Calculated properties

the gas-phase dissociative electron attachment e⁻ + ZrCl(NH2)2 → Zr(NH2)2⁻ + Cl by r2SCAN-D4//ωB97X-D3(BJ) (remark: not checked against measurements) → 0 K thermochemical threshold energy 5.14 eV
Co6 cluster on Cu(111), no reaction with the surface by r2SCAN+rVV10 (remark: this method missed its lab check) → energy of the heaped or upright form less the flat-lying form 0.25 eV